Compound; Case; Method; Remark; Result
InGaZnO4 in a low-density amorphous state at 5.53 g/cm³; "O atom (bonded to 3 In and 1 Zn; 3.16 Å from the defect) at an O vacancy holding two H (charge 0; as two H on metals; the missing O was bonded to 3 In and 1 Ga; nearest metals Ga at 1.9 Å, In at 2.3 Å, In at 2.4 Å, In at 2.8 Å and In at 3.6 Å)"; r²SCAN; "such values missed their lab check; a learned potential made the glass; includes a lasting rearrangement of the glass"; "quadrupole coupling C_Q of ¹⁷O -1.80 MHz; field-gradient asymmetry η 0.09"
α-cristobalite SiO2(101) with 4.9 Si-H per nm²; recoil ejection of SiH from the surface, SiH launched as a whole along the outward normal, its Si having 3 bonds to surface O and lying 1.35 Å below the outermost atom, 1.63 nm² surface cell, T = 0 K; r2SCAN molecular dynamics; not checked against measurements; "threshold recoil energy 22.5 eV; ratio of the threshold recoil energy to the frozen-atom removal energy 1.38"